DFT results

When the band of the antisymmetric Hf-N stretch of N bonded to two C and Hf (mixed with the rock of CH3 bonded to N; symmetric N-C stretch of CH3 bonded to N; 2 modes per cell) at the reacting site after the step O-H* + Hf(NMe2)4 → O-Hf(NMe2)3* + HNMe2 on Si0.5Ge0.5(100), with OH on each dimer's Si and H on its Ge, on alternate sides of the row (1.2 nm² cell) is calculated with rev-vdW-DF2 (remark: one random arrangement of the alloy; the product may have lower forms), the mean bond distance of the stretching bonds is 2.030 Å.

When an N vacancy with added F near the interface of SiO2 on the polar faces of GaN (1.3 Å into the GaN from interface 1, the Ga face, (0001), of GaN against SiO2) is calculated with HISS (remark: one site in one model; a metastable level in HSE06; the same calculation in HSE06 missed its lab check), the Fermi level position above the GaN VBM where the stable charge state changes between +2 and +1 is 2.58 eV.

When CoH(PF3)3* dissociation into CoH(PF3)2* and PF3* on the Co/Si-terminated CoSi2(110) surface is calculated with RPBE//rev-vdW-DF2, the ETS − EIS, with the adsorbed reactant as initial state is 0.65 eV.

We ran RPBE//r2SCAN+rVV10 on the reaction SiH2Cl2 → SiH2Cl* + Cl* (dissociative adsorption) on clean monoclinic ZrO2(-111) (1.33 nm² cell) (remark: not checked against measurements) and found that its reactant adsorption energy (negative if bound) is -0.01 eV, its energy change on forming the product from the separated reactants is -0.73 eV and its reaction energy from the separated reactants to the product, at the best site found is -0.95 eV.

We ran DFT (r2SCAN) on Sr_B in BN (boron nitride) (F-43m) and found that its dNN(Sr–N) at q = 0 is 1.98 Å, its magnitude of the Sr displacement from its lattice site for defect charge 0 is 0.18 Å, its dNN(Sr–N) at q = -1 is 2.01 Å and its magnitude of the Sr displacement from its lattice site for defect charge -1 is 0.03 Å.

When a Zn atom (bonded to 5 O; to 4 O without the defect; 3.53 Å from the defect) at an O vacancy with one H 4.1 Å away (charge +1; as H on metal; the missing O was bonded to 2 Ga and 1 Zn; the metals nearest to the vacant site are Zn at 2.0 Å, Ga at 2.5 Å, Ga at 3.3 Å, In at 3.6 Å and In at 3.7 Å) in underdense amorphous InGaZnO4 of density 4.75 g/cm³ is calculated with DFT (r2SCAN) (remark: such values missed their lab check; a learned potential made the glass; includes a lasting rearrangement of the glass), the ⁶⁷Zn C_Q is 18.4 MHz and the quadrupolar asymmetry parameter ηQ is 0.66.

When a-InGaZnO (In:Ga:Zn = 1:2:1) with one O atom replaced by F (at an O site originally bonded to Ga at 1.84 Å, Zn at 1.92 Å, In at 2.10 Å) is calculated with HISS (remark: a learned potential made the glass; not checked against measurements; one site in one model; includes a lasting rearrangement of the glass), the Fermi level, counted upwards from the conduction band minimum, at which the ion takes two electrons and parts into a neutral O vacancy and a distant ion (charge +1) is 0.53 eV.

When the aqueous reaction H14F2Si10 (SMILES F[Si]1(F)[SiH]2[SiH2][SiH]3[SiH2][SiH]([SiH2]2)[SiH2][SiH]1[SiH2]3) + NH2OH → H17F2NOSi10 (SMILES NO[Si](F)(F)[SiH]1[SiH2][SiH]2[SiH2][SiH2][SiH2][SiH]([SiH2]2)[SiH2]1) (undissociated molecules at 1 mol/L in pure water, no explicit solvent) is calculated with LC-ωPBE-D3(BJ)/SMD//B3LYP-D4 (remark: checked against only a few measurements), the ΔG of reaction (25 °C) is -51.8 kJ mol⁻¹.

We ran r2SCAN+rVV10 on the short-circuited Ru/wz-Al0.67Sc0.33N/Ru heterostructure with all layers (0001)-oriented (8 cation planes thick, ordered alloy with zigzag chains of the rarer cation, hcp Ru strained to fit the film, abrupt single-domain model, with 1/3 N removed for each outermost cation at its top interface, polarized toward the top interface, planes counted from the interface that the polarization points away from) (remark: not checked against measurements) and found that its mean QTAIM charge of the cations in cation plane 7 is 2.15 e and its mean QTAIM charge of the cations in cation plane 8 is 1.73 e.

We ran r2SCAN+rVV10 on an O atom (in Cl4MoO; bonded to Mo, and to Ta of the surface) of reacted MoOCl4 (split into Cl4Mo (on N and Ta) and O (on Ta)) on structurally distorted (100)-oriented cubic TaN with a bare surface (coverage 0.65 per nm²) (remark: the thin slab distorts; the surface is metastable, as it has a lower form; other products may be lower) and found that its O-Mo bond distance is 2.13 Å, its adsorbate–surface O–Ta bond length is 1.79 Å and its height above the topmost non-hydrogen atom of the adsorbate-free surface is 1.5 Å.

We ran DFT (r2SCAN) on La on Rh's site in RhAl (Pm-3m) (rich limits set by the pure elements or spontaneous vacancies, ignoring other compounds) (remark: not checked against measurements; may not be converged with the cell's size) and found that its solution energy of La under Rh-rich conditions, relative to bulk La is 6.28 eV and its solution energy of La under Al-rich conditions, relative to bulk La is 4.50 eV.

We ran LAK on r2SCAN geometries on a Zn atom (bonded to 4 O; 3.39 Å from the defect) at an O vacancy (charge +2; the missing O was bonded to 1 In and 2 Zn; nearest metals Zn at 2.0 Å, In at 2.1 Å, Zn at 2.4 Å, Zn at 3.4 Å and Zn at 3.4 Å) in amorphous In-Zn oxide (In:Zn = 1:1) (remark: such values missed their lab check; a learned potential made the glass; includes a lasting rearrangement of the glass) and found that its ⁶⁷Zn C_Q is 33.2 MHz.

We ran RPBE//rev-vdW-DF2 on CO on CO-precovered (6.6 nm⁻²) Al/Co-terminated CoAl(110) (0.91 nm² cell) (remark: the same calculation in rev-vdW-DF2 missed its lab check on clean surfaces) and found that its surface binding energy of the adsorbate, Eb (negative if bound) is -1.08 eV and its shift in adsorption energy vs. the clean surface (positive if weaker) is 0.82 eV.

We ran DD-PBE0 + transition-state theory with r2SCAN prefactors on hydrogen interstitial (H_i) in a-In-Sn-Zn-O with In:Sn:Zn = 3:1:2 (mean over sites) (remark: a learned potential made the glass; not checked against measurements; only 5 of 18 sites gave a value; in r2SCAN it would probably ionise first at some sites; a larger cell would probably lower r2SCAN's barrier at most sites) and found that its lg(k/s⁻¹) at 100 °C of the lowest-barrier reaction turning metal-bound H into hydroxyl, q = -1 is 4.3, its lg(k/s⁻¹) at 250 °C of the lowest-barrier reaction turning metal-bound H into hydroxyl, q = -1 is 6.8 and its lg(k/s⁻¹) at 400 °C of the lowest-barrier reaction turning metal-bound H into hydroxyl, q = -1 is 8.2.

When an O atom (neighbours Ga at 1.85 Å (which has 4 O), In at 2.15 Å (5 O), In at 2.28 Å (6 O)) in In-Ga-Zn oxide (amorphous, 3:2:1 metal atomic ratio) (defect-free, quenched sample 6, 1 eV broadening, energy scale calibrated to ZnO's measured peak) is calculated with LAK with a full core hole on r2SCAN geometries (remark: not checked against measurements; a learned potential made the glass), the peak absorption cross section at the oxygen K edge (1st peak out of 2) is 1.14 Mb and the oxygen K-edge photoabsorption cross section at peak 2 of 2 is 0.88 Mb.

When the reaction Ru(CH2CHCHCH2)(PhEt)* + O* → Ru(cyclo[C(CHCH3)CHCHCHCHCH])(CH2CHCHCH2)* + OH* on Ru(0001) precovered with 7.5 O per nm² (1.59 nm² cell, PhEt: ethylbenzene) is calculated with rev-vdW-DF2 (remark: the barrier may be far too high, as the path may not begin at the reactant's lowest pose; the barrier may be too low, as DFT didn't follow the whole path), the breaking C-H bond distance at the TS is 1.39 Å, the H–O distance in the transition state, forming bond is 1.24 Å, the magnitude of the TS imaginary frequency with the slab atoms held fixed is 1254 cm-1, the net Bader charge of the adsorbate at the transition state is -0.29 e and the change in forward activation energy on including zero-point energy is -0.08 eV.

We ran hybrid DFT (HSE06) on Pd_Si in beta-trisilicon tetranitride (charge -1, spin 3/2, about Cs symmetry, nucleus: Si with 4 N at 1.68 to 1.74 Å, 3.09 Å from the atom with the most spin) (remark: the ground state is unsure; the isotropic part lacks core polarization) and found that its ²⁹Si principal hyperfine coupling constant (smallest in magnitude) is 1.32 MHz, its middle principal silicon-29 HFC value by magnitude is 2.54 MHz and its ²⁹Si principal hyperfine coupling constant of largest magnitude is 2.70 MHz.

When the reaction Rh(MeCp)(chd)* → Rh(cyclo[C(CH2)CHCHCHCH])(chd)* + H* on Rh(111) precovered with 7.6 O per nm² (1.57 nm² cell, chd: 1,3-cyclohexadiene) is calculated with harmonic transition-state theory on optB88-vdW//rev-vdW-DF2 (remark: the same calculation in rev-vdW-DF2 missed its lab check on clean surfaces' barriers; the layer has a lower arrangement that the search missed; the barrier may be too high, as the path starts above the reactants' lowest state; the layer rearranges into a higher form than its reference, and a lower one may exist; the search may have missed a lower arrangement of the layer; any barrier to entering the layer is left out; may be too fast, as any rise to the separated fragments isn't counted), the log10 of the reactive sticking coefficient at 300 °C, neglecting site blocking by the layer is -2.1.

When the reaction MoCp(CO)2(NO)(g) + 4 H2(g) → Mo(s) + HCN(g) + 3 CO(g) + 3 CH4(g) is calculated with ωB97M-V with measured sublimation enthalpies (remark: this method missed its lab check), the reaction enthalpy ΔH at T = 298 K is -2.98 eV.

When a Si dangling bond with three N back-bonds plus an added H atom near the interface between Si3N4 and the polar faces of Al0.25Ga0.75N (5.1 Å into the amorphous Si3N4 from interface 2, the N face, (000-1), of Al0.25Ga0.75N against Si3N4) is calculated with DFT (r2SCAN) (remark: one site in one model; a lower structure may be missing; a form with H as a separate proton is probably lower; not checked against measurements), the Eb,H (positive if bound) w.r.t. interstitial H 5.7 Å into amorphous Si3N4 at EF = EV(Al0.25Ga0.75N) is -1.22 eV.

We ran LAK on r2SCAN geometries on AlP (F-43m) with 6.25% of the P atoms replaced by S (1.5×10²¹ cm⁻³) (periodic array of neutral dopants, at the undoped r2SCAN lattice, no spin-orbit coupling) (remark: not checked against measurements) and found that its cell volume times rms matrix element of the dopant potential between conduction states separated by 1.15 Å⁻¹ and lying 0.00 eV from the band edge is 43 eV Å³.

We ran DFT (r2SCAN) on an O atom (bonded to 3 Ga; 2.79 Å from the defect) at an O vacancy (charge 0; the missing O was bonded to 3 Ga; nearest metals Ga at 1.7 Å, Ga at 2.2 Å, Ga at 2.2 Å, Ga at 3.4 Å and Ga at 3.5 Å) in amorphous indium-gallium oxide (1:5 In:Ga) (remark: not checked against measurements; a learned potential made the glass; includes a lasting rearrangement of the glass; with the core hole its sign may differ) and found that its initial-state oxygen 1s core-electron binding energy minus its mean value in the film without defects is 0.19 eV and its initial-state O 1s core-level binding energy shift relative to the same atom in the defect-free structure is 0.41 eV.

When Si nitride Si-N bond cleavage by OH⁻ (Si(NH2)2(OH)-NHSiH3 cluster, aqueous phase) (6 further explicit waters, etchant at 1 mol/L, associative path) is calculated with ωB97M-V/C-PCM//B3LYP-D4 (remark: this method missed its lab check; in ωB97M-V/SMD it lies below a neighboring minimum, so is no barrier from that side), the Gibbs free energy change at 25 °C from the isolated reactants to the third transition state (transfer of hydrogen) is 11.6 kJ mol⁻¹.

We ran PBEsol ΔSCF on r2SCAN+rVV10 geometries on a Cl atom (bonded to Mo) of intact adsorbed MoOCl4 on bare TiN(100) (coverage 0.86 per nm²) (remark: not checked against measurements; partly dissociated, with a bond stretched by over 18%; may be in another magnetic state; a charge-transfer final state, so the main line may lie higher) and found that its BE(Cl 2p3/2) + Φ(adsorbate-free surface) − BE(Cl 2p3/2, Cl bonded to Mo in MoOCl4 gas) is -5.53 eV.